Computed values

r2SCAN run on Zn₁₅Au₂La₂ (space group R-3m) finished: V/N = 16.6 Å³ per atom
r2SCAN run on bromopyromorphite (Pb₅P₃O₁₂Br) finished: energy above the convex hull = 0.0 meV atom⁻¹, cohesive energy of the solid = 4.85 eV atom⁻¹, volumetric mass density = 7.13 g/cm3, DFT+SOC formation energy = -1.926 eV atom⁻¹
r2SCAN run on Al₄ZnNi₂Ti (space group I4/mmm) finished: magnitude of CQ(Ni) = 6.35 MHz, highest-frequency Ni NQR line = 3.17 MHz, Vzz(Zn) = 4.77 ×10²¹ V/m², EFG asymmetry parameter η at the Zn site = 0.00, magnitude of CQ(Zn) = 14.1 MHz, highest-frequency Zn NQR line = 4.22 MHz
r2SCAN run on Sc3Mg2Hf2 (space group Cmmm) finished: R(450 nm) = 55 %, R(550 nm) = 55 %, R(633 nm) = 57 %, R(650 nm) = 57 %
r2SCAN run on InMgHo (space group P-62m) finished: ρ × λ (worst axis) = 107 ×10⁻¹⁶ Ω m²
r2SCAN run on Pb₆Rh₃Ba (space group Cmcm) finished: number of 6p electrons per lead atom in filled states = 2.5, occupied Pb 6p band centre relative to EF = -2.78 eV
r2SCAN+rVV10 run on MoTaSb (space group P4/nmm) finished: interband ε2 at 0.5 eV = 45, interband ε2 at 0.75 eV = 41, interband ε2 at 1 eV = 42, interband ε2 at 1.25 eV = 30, interband ε2 at 1.5 eV = 28, interband ε2 at 2 eV = 31
r2SCAN run on NbHf₂ScN₄ (space group P2/m) finished: CIE L* = 90, a* coordinate in CIELAB color space = -3, b* = 16, C* = 16
r2SCAN run on Cs3SrZn2F9 (space group P-3m1) finished: mean net atomic charge of Cs from Bader analysis = 0.91 e, mean net atomic charge of Sr from Bader analysis = 1.70 e, mean net atomic charge of Zn from Bader analysis = 1.51 e, mean net atomic charge of F from Bader analysis = -0.83 e
r2SCAN run on WTiB₄ (space group Immm) finished: nearest-neighbour B–B distance = 1.75 Å, nearest-neighbour bond length d(Ti–B) = 2.36 Å, nearest-neighbour bond length d(W–B) = 2.37 Å
r2SCAN run on In₆Sc₅ (space group Immm) finished: shear modulus G = 25.8 GPa, E-modulus = 68.2 GPa, transverse contraction ratio = 0.32, volumetric mass density = 5.90 g/cm3, bulk modulus under hydrostatic loading = 62.0 GPa, AU = 4.5
r2SCAN+rVV10 run on NaCs₂P₇ (space group P2₁/c) finished: Vzz(Na) = 0.76 ×10²¹ V/m², EFG asymmetry parameter η at the Na site = 0.65, magnitude of CQ(Na) = 1.91 MHz, highest-frequency Na NQR line = 1.02 MHz
r2SCAN shifted to the HSE06 gap run on RhLi₄SbO₆ (space group C2) finished: direct optical absorption onset E_onset at 1 μm⁻¹ = 4.38 eV, calculated absorption onset relative to the band gap = 0.17 eV, direct optical absorption onset E_onset at 10 μm⁻¹ = 4.52 eV, coefficient of direct absorption for 589 nm light = 0.00 per μm, ideal solar cell efficiency for a 0.5 μm thick absorber with direct absorption only = 0.0 %
r2SCAN run on LiBrO4·H2O (space group C2/c) finished: number of 1s electrons per hydrogen atom in filled states = 0.4, mean energy of the filled hydrogen 1s states measured from the valence band edge = -5.88 eV, number of 4p electrons per bromine atom in filled states = 1.7, mean energy of the filled bromine 4p states measured from the valence band edge = -6.07 eV, number of 2p electrons per oxygen atom in filled states = 4.8, mean energy of the filled oxygen 2p states measured from the valence band edge = -2.10 eV
r2SCAN+U run on VUCeO₆ (space group P-31c) finished: energy above the convex hull = 147 meV atom⁻¹, volumetric mass density = 6.75 g/cm3
r2SCAN+rVV10 run on indium telluride chloride (space group P2₁/c) finished: formation enthalpy = -0.88 eV atom⁻¹